Computed values

| Formula | System | Theory | Remark | Quadrupole coupling C_Q of ⁷¹Ga [MHz] | Field-gradient asymmetry η |
|---|---|---|---|---|---|
| amorphous oxide of In and Ga in the atomic ratio 1:5 | Ga atom (bonded to 5 O at 1.88 to 2.11 Å), quenched, defect-free, sample ID 4 | r2SCAN | such values missed their lab check; a learned potential made the glass | -11.5 | 0.56 |
| a-InGaZnO (In:Ga:Zn = 1:4:1) | Ga atom (bonded to 4 O; 4.00 Å from the defect) at an O vacancy (charge +2; the missing O was bonded to 3 Ga; nearest metals Ga at 1.7 Å, Ga at 2.3 Å, Ga at 2.3 Å, Ga at 3.4 Å and Ga at 3.6 Å) | r2SCAN | such values missed their lab check; a learned potential made the glass | 12.7 | 0.80 |